Simulation summary

With LDA, we obtain for TaWCo₆ in P6̄m2 a formation enthalpy of -0.28 eV/atom.

With PBEsol, we obtain for In₂AlNAs₂ in P3m1 a formation enthalpy of -0.06 eV/atom.

With WC, we obtain for spinel Co2TiO4 in Fd-3m (remark: doubtful: it includes the strain energy of another functional's geometry) a formation enthalpy of -1.80 eV/atom. Experiment gives it a formation enthalpy of -1447 kJ/mol (298 K).

With rVV10, we obtain for Ti2P2As3Cl3 in Cm (remark: doubtful: it includes the strain energy of another functional's geometry) a formation enthalpy of -0.63 eV/atom.

Calculations on TaSi7C8 in R3m with PBE yield a formation enthalpy of -0.16 eV/atom.

Calculations on ScIn₂GaO₆ in R3 with r²SCAN (remark: doubtful: it includes the strain energy of another functional's geometry) yield a formation enthalpy of -2.36 eV/atom.

Calculations on α-Ta₅Si₃ with LDA (remark: doubtful: it includes the strain energy of another functional's geometry) yield a formation enthalpy of -0.63 eV/atom. In the lab, Ta5Si3 (I4/mcm) shows a formation enthalpy of -334.9 kJ/mol.

With PBEsol, we obtain for ordered Ge₀.₅Si₀.₅O₂ in F4̄3m a formation enthalpy of -2.18 eV/atom.

Calculations on ThVB₄ in Cmmm with BLYP (remark: doubtful: it includes the strain energy of another functional's geometry) yield a formation enthalpy of -0.57 eV/atom.

With r²SCAN, we obtain for La₂ZrN₂S₂ in P6̄m2 a formation enthalpy of -1.67 eV/atom.

Calculations on LaYO₃ in Cm with PBEsol (remark: doubtful: it includes the strain energy of another functional's geometry) yield a formation enthalpy of -3.54 eV/atom.

Calculations on CrNbCSi in R3m with vdW-DF2 (remark: doubtful: it includes the strain energy of another functional's geometry) yield a formation enthalpy of 0.01 eV/atom.

Calculations on V9TlGe2 in Pmmm with PBE yield a formation enthalpy of -0.10 eV/atom.

With TPSS, we obtain for ordered SnS₀.₅Se₁.₅ in P3m1 (remark: doubtful: it includes the strain energy of another functional's geometry) a formation enthalpy of -0.38 eV/atom.

Calculations on Pb₃Si₅ in Amm2 with PBE (remark: doubtful: it includes the strain energy of another functional's geometry) yield a formation enthalpy of 0.39 eV/atom.

Calculations on Mn₅Cu₃ in I4/mmm with MACE-MPA-0 (machine-learned potential) (remark: not the ground state) yield a formation enthalpy of 0.19 eV/atom.

Calculations on Au₅CuSn₂ in Pmm2 with PBE yield a formation enthalpy of -0.05 eV/atom.

Calculations on ordered Ba₀.₅Ca₀.₅F₂ in R3̄m with r²SCAN yield a formation enthalpy of -4.15 eV/atom.

With PBE, we obtain for ZrVN₂ in P6̄m2 a formation enthalpy of -1.23 eV/atom.

Calculations on ordered Sn₀.₅Si₁.₅GeC in Cm with LDA (remark: doubtful: it includes the strain energy of another functional's geometry) yield a formation enthalpy of 0.29 eV/atom.

With r²SCAN, we obtain for SnZnO₂ in C2/m a formation enthalpy of -1.17 eV/atom.

Calculations on RhCo in Fd3̄m with r²SCAN (remark: doubtful: it includes the strain energy of another functional's geometry) yield a formation enthalpy of 0.07 eV/atom.

With PBEsol, we obtain for W₃Hf₂Si₁₀ in C2/m a formation enthalpy of -0.42 eV/atom.

With PBE, we obtain for CsCl-type RbBr a formation enthalpy of -1.79 eV/atom. Experiment gives RbBr (Fm-3m) a formation enthalpy of -2.0448 eV/atom (298 K).